DFT results

CaFe4Au3O12 [Im-3], double counting: following, kelvin: 600 | PBEsol+DMFT at 600 K, paramagnetic | paramagnet's gap by DMFT 0.0 eV | paramagnet's largest lasting local moment along one axis by DMFT 4.5 μB | largest instantaneous local moment along one axis by DMFT 4.53 μB
HfTi4MnSb2 [I4/mcm], double counting: fixed, kelvin: 600 | PBEsol+DMFT at 600 K with a fixed double counting, paramagnetic | paramagnet's gap by DMFT 0.0 eV | mass enhancement by DMFT 1.4 | electronic heat capacity coefficient γ by DMFT, per formula unit 28.0 mJ/(mol K²) | paramagnet's largest lasting local moment along one axis by DMFT 0.9 μB | largest instantaneous local moment along one axis by DMFT 2.30 μB
Ba2TiO3 [Immm], double counting: fixed, kelvin: 600 | PBEsol+DMFT at 600 K with a fixed double counting, paramagnetic | paramagnet's gap by DMFT 0.0 eV | mass enhancement by DMFT 1.4 | electronic heat capacity coefficient γ by DMFT, per formula unit 5.7 mJ/(mol K²) | paramagnet's largest lasting local moment along one axis by DMFT 0.3 μB | largest instantaneous local moment along one axis by DMFT 1.35 μB
HgVCl3 [Cmcm], double counting: fixed, kelvin: 600 | PBEsol+DMFT at 600 K with a fixed double counting, paramagnetic | paramagnet's gap by DMFT 0.0 eV | paramagnet's largest lasting local moment along one axis by DMFT 2.6 μB | largest instantaneous local moment along one axis by DMFT 2.82 μB